## ZrWTe4 (space group P312)
r2SCAN+rVV10 results
volumetric mass density: 7.52 g/cm^3
energy relative to the most stable decomposition products: 24 meV/atom
cohesive energy per atom: 4.63 eV per atom
total DOS at the Fermi energy: 0.09 per eV per atom

## CaV2O6 (space group Pbcn)
r2SCAN+rVV10 results
volumetric mass density: 3.96 g/cm^3
energy relative to the most stable decomposition products: -23 meV/atom
cohesive energy per atom: 6.09 eV per atom